Computed values

## CaAuAs in P63mc
PBEsol results
elastic constant C44: 28.31 GPa
Poisson's ratio (Hill average): 0.280
longitudinal speed of sound in a polycrystal: 3.693 km/s
transverse speed of sound in a polycrystal: 2.043 km/s
elastic Debye temperature: 242.9 K

## RbKTe in P4/nmm
SevenNet-0 (machine-learned potential) results
elastic constant C44: 7.31 GPa
Poisson's ratio (Hill average): 0.281
longitudinal speed of sound in a polycrystal: 2.556 km/s
transverse speed of sound in a polycrystal: 1.411 km/s
elastic Debye temperature: 130.8 K

## CrAs2 (chromium diarsenide) in P63/mmc
SOGGA11 results
elastic constant C44: 49.38 GPa
Poisson's ratio (Hill average): 0.325
longitudinal speed of sound in a polycrystal: 5.118 km/s
transverse speed of sound in a polycrystal: 2.604 km/s
elastic Debye temperature: 335.0 K

## In3Ge in I4/mmm
PET-OMat-S (machine-learned potential) results
remark: doubtful: it relaxed to a cell whose proportions differ from the given one's by over 8%
elastic constant C44: 22.29 GPa
Poisson's ratio (Hill average): 0.362
longitudinal speed of sound in a polycrystal: 3.108 km/s
transverse speed of sound in a polycrystal: 1.444 km/s
elastic Debye temperature: 164.4 K